{"formula": "α-cristobalite SiO2 (101) slab, NH2 coverage 4.9 nm⁻²", "case": "etch step (*O)SiF3 + HF(g) + NH3(g) → *OH + NH3(g) + SiF4(g) (HF breaking the last Si-O back bond, with NH3 as the proton's relay; once the site has reacted with 2 HF), 1.63 nm² surface cell", "xc": "HSE06-D3(BJ)//r²SCAN+rVV10 with a ωB97M-V cluster correction", "remark": "r2SCAN+rVV10 missed its lab check on barriers; a better way to the gas may need less; the surface is metastable, as it has a lower form", "overall activation barrier including desorption (largest uphill energy difference from any state to a later one) [eV]": 1.78}
{"formula": "amino-functionalized (001) facet of monoclinic-phase HfO2, carrying 3.8 NH2 bridges and 3.8 OH bridges per nm²", "case": "surface Hf atom (bonded to 5 O and N, and to O of the adsorbate; 1.2 Å below the adsorbate-free surface's top heavy atom) beside reacted CoCp(CO)2 (turned into C7H7CoNO2 (with NH2 from the slab, on Hf)), coverage = 0.95/nm2", "xc": "r²SCAN on r²SCAN+rVV10 geometries", "remark": "the surface is metastable, as it has a lower form; other products may be lower", "net Bader charge of the hafnium atom in the ground state [e]": 2.62}